Calculated properties

elpasolite CLYB | GW (G₀W₀@r2SCAN) | computed energy band gap: 6.92 eV; vs measured: band gap = 5.7 eV
SmFeC2 (Amm2) | r²SCAN (remark: 4f levels left out) | computed energy band gap: 0.00 eV
Bi2Si2O7 (C2/m) | r²SCAN | computed energy band gap: 2.74 eV
RuSbAs (Pmn2_1) | HSE06 | computed energy band gap: 0.77 eV
NaSbSeS (Cc) | HSE06 | computed energy band gap: 1.83 eV
CaBe(CO3)2 (Ibam) | HSE06 | computed energy band gap: 6.75 eV
α-ZnP2O6 (C2/c) | HSE06 | computed energy band gap: 7.08 eV
Y2Hf2O7 (yttrium hafnate) (Ama2) | r²SCAN | computed energy band gap: 4.51 eV
NdRu2P2 (I4/mmm) | r²SCAN (remark: 4f levels left out) | computed energy band gap: 0.00 eV
SrLa2TaAs5 (P2_1/m) | r²SCAN | computed energy band gap: 0.00 eV
Cs3TaTe4 (I-43m) | HSE06 | computed energy band gap: 2.22 eV
Zn2Ga (P-3m1) | r²SCAN | computed energy band gap: 0.00 eV
LiBF4 (lithium tetrafluoroborate) (Cc) | DD-r2SCANH | computed energy band gap: 15.87 eV
Au2ThF6 (Ibam) | r2SCAN+rVV10 | computed energy band gap: 1.28 eV
Cu2SiSe3 (Cc) | HSE06 | computed energy band gap: 1.51 eV
UPtSb (Imm2) | PBE | computed energy band gap: 0.00 eV
SiBN2H (P21) | r²SCAN | computed energy band gap: 4.93 eV
clinopyroxene NaCrGe2O6 | r2SCAN+U | computed energy band gap: 2.96 eV
Li4AuCl5 (C2/m) | r2SCANh | computed energy band gap: 3.59 eV
V2RhB2 (Cmmm) | r²SCAN | computed energy band gap: 0.00 eV
RbNdTe2 (R-3m) | HSE06 (remark: 4f levels left out) | computed energy band gap: 1.90 eV
Sn3S13 (P2_1/m) | r2SCAN+rVV10 | computed energy band gap: 0.90 eV
Li2SiF6 (lithium hexafluorosilicate) (P4_2/m) | HSE06 | computed energy band gap: 10.13 eV
alpha-cadmium sulfate | r2SCANh | computed energy band gap: 5.04 eV
VReO6 (P2_1) | HSE06 | computed energy band gap: 2.75 eV
LiNi2AlO6 (C2/m) | HSE06 | computed energy band gap: 2.71 eV
Tm2Cu3Be (P63/mmc) | r²SCAN (remark: 4f levels left out) | computed energy band gap: 0.00 eV
Sc2OsCl2 (P-3m1) | r²SCAN | computed energy band gap: 0.00 eV
Sr2GaTaO6 (R-3) | HSE06 | computed energy band gap: 5.79 eV
Bi2Ge2Te5 (P-3m1) | LDA | computed energy band gap: 0.36 eV
KPdS2 (P2/m) | HSE06 | computed energy band gap: 2.21 eV
Co3Pt (I4/mmm) | r²SCAN | computed energy band gap: 0.00 eV